DFT results

Within HSE, orthorhombic CdCaBaSb2 [Cmc2_1, no. 36] (uniaxially strained by +3% along [100]) is found to have a longest distance from Ca to its first shell of neighbours of 3.454 Å and a mean transverse strain of -0.913 %.
Within r²SCAN, CaMgMo2N6 [P1] (-2% biaxial strain in the (010) plane) is found to have a longest distance from Ca to its first shell of neighbours of 2.671 Å and a strain normal to the (010) plane of 1.768 %.